Computed values

DFT-r2SCAN predicts that substitutional Mg on the B site next to substitutional C on the B site in cubic BN (charge 0, atom: N with 1 C at 1.43 Å, 2 B at 1.55 Å and 1 Mg at 1.84 Å, 1.4 Å from the defect) has a N Bader charge q (ground state) of -1.83 e and a change in N Bader charge relative to the perfect crystal of 0.36 e.
r²SCAN on r²SCAN+rVV10 geometries gives an N atom (bonded to O and Co, and to 2 Ru of the surface) of intact adsorbed Co(CO)3(NO) on bare Ru(0001) (coverage 0.99 per nm²) (remark: partly dissociated, with a bond stretched by over 18%) a ground-state q$_{Bader}$(N) of -0.34 e, an atoms-in-molecules (AIM) charge on N with the core vacancy present and its charge counted of -0.56 e and an adsorbate's uptake of Bader electrons in response to core ionisation (overstates the charge transfer) of 1.01.
r²SCAN on r²SCAN+rVV10 geometries gives an N atom (bonded to 2 C and Mo, and to Si of the surface) of intact adsorbed Mo(NtBu)2(NMe2)2 on SiO$_2$ (amorphous, 4.1 surface F per nm²) (coverage 0.69 × 10¹⁴ cm⁻²) (remark: one small patch, and a learned potential made the glass; the surface is metastable, as it has a lower form) a ground-state q$_{Bader}$(N) of -1.38 e, an atoms-in-molecules (AIM) charge on N with the core vacancy present and its charge counted of -1.27 e and an adsorbate's uptake of Bader electrons in response to core ionisation (overstates the charge transfer) of 0.12.
DFT-r2SCAN gives substitutional Li on the Al site next to substitutional Ge on the Al site in w-AlN (defect charge of -1) a q$_{Bader}$(N) for one atom 1.2 Å from the defect center of -2.06 e, a q$_{Bader}$(N) for one atom 2.1 Å from the defect center of -2.15 e, a mean Bader charge per atom for 2 N atoms lying 2.5 Å from the defect center of -2.37 e, a mean Bader charge per atom for 4 Al atoms lying 2.7 Å from the defect center of 2.41 e, a mean Bader charge per atom for 2 N atoms lying 3.0 Å from the defect center of -2.17 e and a q$_{Bader}$(N) for one atom 3.4 Å from the defect center of -2.37 e.
r²SCAN on r²SCAN+rVV10 geometries gives an N atom (bonded to 2 C and Ta; one of 3 alike) of intact adsorbed Ta(NMe2)5 on bare monoclinic-phase ZrO$_2$ ($\bar{1}$11) substrate (coverage 0.75 × 10¹⁴ cm⁻²) (remark: partly dissociated, with a bond stretched by over 18%) a ground-state q$_{Bader}$(N) of -1.24 e, an atoms-in-molecules (AIM) charge on N with the core vacancy present and its charge counted of -1.19 e, an adsorbate's uptake of Bader electrons in response to core ionisation (overstates the charge transfer) of 0.18 and a difference between the highest and lowest initial-state N 1s shifts of like atoms of 0.21 eV.
r²SCAN on r²SCAN+rVV10 geometries predicts that a surface N atom (bonded to H and 3 Ga; level with the adsorbate-free surface's top heavy atom) beside the adsorbed product of the step N2H4 → NHNH2* + H* (N2H4 dissociates at a bond to H) on clean GaN(10$\bar{1}$0) (coverage 1.01 × 10¹⁴ cm⁻²) (remark: the product may have lower forms) has a ground-state q$_{Bader}$(N) of -1.49 e and an atoms-in-molecules (AIM) charge on N with the core vacancy present and its charge counted of -1.32 e.
r²SCAN on r²SCAN+rVV10 geometries gives an N atom (in C6H16HfN2; bonded to 2 C and Hf, and to Ga of the surface) of the adsorbed product of the step O-H* + O-Hf(NEtMe)3* → (O)2Hf(NEtMe)2* + HNEtMe (earlier: Hf(NEtMe)4 binds at O-H and loses NEtMe as HNEtMe) on amorphous InGaZnO4 with 6.9 OH per nm² (coverage 0.86 per nm²) (remark: one small patch, and a learned potential made the glass; the surface is metastable, as it has a lower form; the product may have lower forms) a ground-state q$_{Bader}$(N) of -1.28 e, an atoms-in-molecules (AIM) charge on N with the core vacancy present and its charge counted of -1.19 e and an adsorbate's uptake of Bader electrons in response to core ionisation (overstates the charge transfer) of 0.32.
r²SCAN on r²SCAN+rVV10 geometries gives an N atom (bonded to 2 C and Sn; N-C 1.44 to 1.45 Å, N-Sn 2.08 Å) of intact adsorbed Sn(NMe2)4 on hydroxylated m-HfO$_2$($\bar{1}$11) with terminal and bridging OH coverages of 2.3 and 2.3 nm⁻² (coverage 0.76 × 10¹⁴ cm⁻²) (remark: at best metastable, as a reacted form is lower) a ground-state q$_{Bader}$(N) of -1.30 e, an atoms-in-molecules (AIM) charge on N with the core vacancy present and its charge counted of -1.20 e and an adsorbate's uptake of Bader electrons in response to core ionisation (overstates the charge transfer) of 0.13.
r²SCAN on r²SCAN+rVV10 geometries predicts that an N atom (in N2; bonded to N, and to Pt of the surface) of reacted N2O (split into N2 (on Pt) and O (on Pt)) on uncovered (111) face of platinum (coverage 0.94 × 10¹⁴ cm⁻²) (remark: other products may be lower) has a ground-state q$_{Bader}$(N) of -0.46 e, an atoms-in-molecules (AIM) charge on N with the core vacancy present and its charge counted of -0.72 e and an adsorbate's uptake of Bader electrons in response to core ionisation (overstates the charge transfer) of 0.91.
DFT-r2SCAN predicts that an interstitial N atom in CMo$_2$ (Pbcn) (ground-state site, kick-out geometry with N on the C site, N neighbors: 6 Mo and 1 C, matrix C shifted off-lattice) has a QTAIM atomic charge q(N) of -1.49 e and a nitrogen atomic volume V from Bader partitioning of 8.6 Å^3.
r²SCAN on r²SCAN+rVV10 geometries gives an N atom (bonded to 2 C and Hf, and to Mg of the surface; one of 3 alike) of intact adsorbed Hf(NEtMe)4 on clean MgO(100) (coverage 0.71 × 10¹⁴ cm⁻²) a ground-state q$_{Bader}$(N) of -1.30 e, an atoms-in-molecules (AIM) charge on N with the core vacancy present and its charge counted of -1.21 e, an adsorbate's uptake of Bader electrons in response to core ionisation (overstates the charge transfer) of 0.14 and a difference between the highest and lowest initial-state N 1s shifts of like atoms of 0.25 eV.
r²SCAN on r²SCAN+rVV10 geometries gives an N atom (in C6H16NSi; bonded to 2 C and Si, and to Ga of the surface) of reacted SiH3(NiPr2) (split into C6H16NSi (on Ga and O) and H (on Ga)) on adsorbate-free β-Ga$_2$O$_3$(010) (coverage 0.73 × 10¹⁴ cm⁻²) (remark: the surface is metastable, as it has a lower form; other products may be lower) a ground-state q$_{Bader}$(N) of -1.31 e, an atoms-in-molecules (AIM) charge on N with the core vacancy present and its charge counted of -1.23 e and an adsorbate's uptake of Bader electrons in response to core ionisation (overstates the charge transfer) of 0.32.
DFT-r2SCAN predicts that substitutional Cu on the Si site in N$_2$OSi$_2$ (Cmc2$_1$) (charge -3, atom: N with 2 Si at 1.62 to 1.63 Å and 1 Cu at 1.95 Å, 2.0 Å from the defect) has a N Bader charge q (ground state) of -2.22 e and a change in N Bader charge relative to the perfect crystal of 0.11 e.
r²SCAN on r²SCAN+rVV10 geometries gives an N atom (bonded to H and 2 Si, and to Ge of the surface) of intact adsorbed SiMe3(NHSiMe3) on bare Ge(100) p(2×2) surface with tilted dimers (coverage 0.78 × 10¹⁴ cm⁻²) a ground-state q$_{Bader}$(N) of -1.86 e, an atoms-in-molecules (AIM) charge on N with the core vacancy present and its charge counted of -1.58 e and an adsorbate's uptake of Bader electrons in response to core ionisation (overstates the charge transfer) of 0.28.
r²SCAN on r²SCAN+rVV10 geometries gives a surface N atom (bonded to 5 Ti, and to Mo of the adsorbate; level with the adsorbate-free surface's top heavy atom) beside intact adsorbed MoOCl4 on clean TiN(100) (coverage 0.86 × 10¹⁴ cm⁻²) (remark: partly dissociated, with a bond stretched by over 18%; may be in another magnetic state; may include a change of magnetic state) an atoms-in-molecules (AIM) charge on N with the core vacancy present and its charge counted of -1.50 e.
DFT-r2SCAN gives decohesion at a (111) layer of interstitial nitrogen atoms in Ir (Fm$\bar{3}$m) (N at the cleaved surface after relaxation, N areal density 3.91 nm⁻², i.e. 1 per 4 in-plane primitive cells, uncharged cell, interlayer spacing 2.22 Å at the cut) a QTAIM atomic charge q(N) of -0.75 e, a d$_{min}$(N-Ir) of 1.957 Å and a height h_N above the highest host surface atom of 1.12 Å.
r²SCAN on r²SCAN+rVV10 geometries gives a surface N atom (bonded to 3 Si; 2.0 Å below the adsorbate-free surface's top heavy atom) beside reacted acetylacetone (enol) (split into C5H7O2 (on Si) and H (on N)) on adsorbate-free β-Si$_3$N$_4$(10$\bar{1}$0) (coverage 0.76 × 10¹⁴ cm⁻²) (remark: other products may be lower) a ground-state q$_{Bader}$(N) of -2.32 e and an atoms-in-molecules (AIM) charge on N with the core vacancy present and its charge counted of -1.73 e.
r²SCAN on r²SCAN+rVV10 geometries gives an N atom (in C9H17N2Zr; bonded to 2 C and Zr, and to In of the surface) of the adsorbed product of the step O-H* + ZrCp(NMe2)3 → O-Zr(C5H5)(NMe2)2* + HNMe2 on hydroxylated bixbyite In2O3(111), with 3.4 bridging OH per nm² (coverage 0.56 per nm²) (remark: the product may have lower forms) a ground-state q$_{Bader}$(N) of -1.27 e, an atoms-in-molecules (AIM) charge on N with the core vacancy present and its charge counted of -1.20 e and an adsorbate's uptake of Bader electrons in response to core ionisation (overstates the charge transfer) of 0.25.
r²SCAN on r²SCAN+rVV10 geometries gives an N atom (in C3H11AlN; bonded to 3 C and Al) of reacted AlH3(NMe3) (split into C3H11AlN (on Mo) and H (on Mo)) on uncovered (110) face of molybdenum (coverage 0.89 × 10¹⁴ cm⁻²) (remark: other products may be lower; the hole is probably overscreened in this small cell) an atoms-in-molecules (AIM) charge on N with the core vacancy present and its charge counted of -1.23 e and an adsorbate's uptake of Bader electrons in response to core ionisation (overstates the charge transfer) of 0.69.
r²SCAN on r²SCAN+rVV10 geometries predicts that an N atom (in a molecule with no bond to the surface; bonded to 2 C and W; one of 2 alike) of intact adsorbed W(NtBu)2(NMe2)2 on hydroxylated α-Al2O3(0001), with 15.3 bridging OH per nm² (coverage 0.73 per nm²) has a ground-state q$_{Bader}$(N) of -1.25 e, an atoms-in-molecules (AIM) charge on N with the core vacancy present and its charge counted of -1.18 e, an adsorbate's uptake of Bader electrons in response to core ionisation (overstates the charge transfer) of 0.06 and a difference between the highest and lowest initial-state N 1s shifts of like atoms of 0.13 eV.